Simulation summary

optB88-vdW//rev-vdW-DF2 gives the reaction Hf(N(CH3)2)2(NH)* → Hf(N(CH3)2)2N* + H* on Hf/N-terminated HfN(100) (remark: the same calculation in rev-vdW-DF2 missed its lab check; the program warned about an electronic state) an activation energy from the adsorbed reactant of 1.32 eV.
r2SCAN on HSE06 geometries gives a Vac_Si center in 3C-silicon carbide (3C polytype, charge +1, spin 1/2, about C2v symmetry, nucleus: Si with 4 C at 1.87 to 1.90 Å, 3.72 Å from the atom with the most spin, mean of 2 alike) (remark: a lower, rearranged state exists; the state is in doubt; may be spin-contaminated; the isotropic part lacks core polarization) an isotropic HFCC of ²⁹Si of -15.0 MHz and an axial component b of the ²⁹Si hyperfine tensor (A∥ = a + 2b) of -1.30 MHz.
BEEF-vdW + harmonic transition-state theory on rescaled rev-vdW-DF2 geometries and vibrations predicts that out-diffusion of hydrogen at the (110) face of tungsten (neglecting tunneling effects, 1.8 hydrogen atoms per square nanometer, reaching the best surface site from the best buried site no deeper than 2.15 Å) has a log10 k (k in s⁻¹) at 200 °C of 12.9, a log10 k (k in s⁻¹) at 300 °C of 13.0 and a log10 k (k in s⁻¹) at 400 °C of 13.0.
HSE06 predicts that a Fᵢ center in cubic ordered In₀.₇₅Al₀.₂₅As [P4̄3m] (ordered alloy, chemical potentials referenced to the elemental phases) (remark: a lower state may be missing; not checked against measurements) has a formation energy with the Fermi level at midgap of -2.59 eV, an equilibrium charge state for a mid-gap Fermi level of -1 e, a ΔEf(q = +1) with the Fermi energy at the VBM of -2.51 eV and a ΔEf(q = -1) with the Fermi energy at the VBM of -2.07 eV.
r2SCAN+rVV10 predicts that N,N'-diisopropylacetamidine adsorbed on hydroxylated α-Al2O3(0001), with 15.3 bridging OH per nm² (molecular adsorption, coverage 0.73 nm⁻²) has a Q_Bader(adsorbate), net of 0.02 e and a vacuum level shift upon adsorption of -0.07 eV.
r2SCAN predicts that a free-standing [21̄1̄0] nanowire (d = 1.09 nm) of hexagonal tungsten carbide [P6̄m2] (modeled as a periodic W₁₃C₁₃ cell of 26 atoms) (remark: not checked against measurements; magnetic here, unlike the bulk, perhaps spuriously) has an E − E_bulk per atom at 0 K of 0.990 eV atom⁻¹ and an energy relative to bulk, normalised to the nominal surface area (T = 0 K) of 4.13 J/m².
B2GP-PLYP-D3(BJ)//ωB97X-D3(BJ) predicts that the fragmentation of gaseous Ga(NH₂)₃ into Ga(NH₂)₂ and NH₂⁻ upon electron capture (remark: not checked against measurements) has a thermochemical threshold Eth(0 K) of 3.17 eV.
RPBE ΔSCF on r2SCAN+rVV10 geometries gives an O atom (bonded to N) of intact adsorbed N2O on Ir(111)-(2×2) with 0.25 ML of O in fcc sites (adsorbate coverage of 0.98 per nm²) (remark: at best metastable, as a reacted form is lower) an O 1s core-level binding energy relative to EF (calibrated against one experimental peak) of 533.34 eV.
HSE06 on r2SCAN geometries gives an In atom (with a share of the trapped electrons; neighbours O at 2.10, 2.15 and 2.15 Å; nearest metal In at 2.74 Å; 2.76 Å from the defect) at interstitial H (charge -1; as a hydroxyl; nearest metals In at 2.6 Å, Zn at 2.6 Å, In at 2.7 Å, In at 2.8 Å and Zn at 2.9 Å) in amorphous 10:1:1 indium-gallium-zinc oxide (remark: such values missed their lab check, which had only other elements; a learned potential made the glass; it may ionize in a larger cell; metals trap two of the electrons, and in HSE06 such forms are almost never as stable as charge +1) a C_Q(¹¹⁵In) of 291 MHz and an EFG tensor asymmetry of 0.65.
r2SCAN+rVV10 gives non-polar orthorhombic (Pbcn) HfO2 with Al on 12.5% of the cation sites and compensating vacancies on 3.12% of the O sites, with the dopants filling adjacent cation planes in turn, normal to the polar phase's a axis (supercell of Hf₂₈Al₄O₆₂, σij = 0 for all components) a cell volume normalized per cation site of 35.15 Å³.
LC-ωPBE-D3(BJ)/SMD//B3LYP-D4 with no outer waters predicts that the formation of trigonal-bipyramidal [MgCl(H₂O)₄]⁺(aq) from octahedral [MgCl(H₂O)₅]⁺(aq) (both singlets) (balancing H2O in the liquid state) (remark: not checked against measurements) has a change in standard Gibbs free energy at 25 °C of 10.6 kJ mol⁻¹.
HSE06 on r2SCAN+rVV10 geometries gives a free-standing (101) film of 8 cation layers cut from polar orthorhombic (Pca21) ZrO2 (polar axis c, at +3% biaxial strain, with 1 × (OH⁻ added on the positive face and H⁺ added on the negative face) per 39 Å² cell) (remark: not checked against measurements; sensitive to the arrangement of H; the k-mesh can miss a band edge) an electron affinity from the bulk CBM at the positive polar surface of 2.86 eV and an electron affinity from the bulk CBM at the negative polar surface of 1.08 eV.